Simulation summary

OFR2 gives In2AlGa3P4Sb2 in Cm, No. 8 (remark: doubtful: it includes the strain energy of another functional's geometry) an enthalpy of mixing ΔH_mix from the Cm end members InGa2P2Sb and InAl2P2Sb of 11.58 meV atom⁻¹.